Calculated properties

r2SCAN+rVV10 run on Si0.5Ge0.5(100)-(2×1) surface, each dimer atom capped by one F, etch step (*Ge)2GeF2 + H(g) → (*Ge)GeHF2 + *Ge• (H• breaking the Ge-Ge back bond; once the site has reacted with 1 F2), in-plane supercell area: 1.22 nm2 (remark: its electronic state is in doubt; one random arrangement of the alloy) finished: zero-point vibrational energy correction to the reaction energy, separated reactants to product = 0.20 eV